Formula & Space group & Case & Theory & Remark & Result \\
\hline
CuHg3Cd8Te12 & P1 & - & r²SCAN+rVV10 & - & calculated band gap 0.00 eV \\
BaTm2Te4 & Pnma & (100) surface & r²SCAN+rVV10 & 4f levels left out & ionization energy 4.45 eV \\